DFT results

Compound & Symmetry & Functional & Magnetisation [T] & Spin polarisation at Fermi level [%] \\
\hline
Sc2PdGe2 & C2/m & r2SCAN & 0.056 & 43 \\
Al$_8$Fe$_4$Ti & I4/mmm & r2SCAN & 0.38 & -26 \\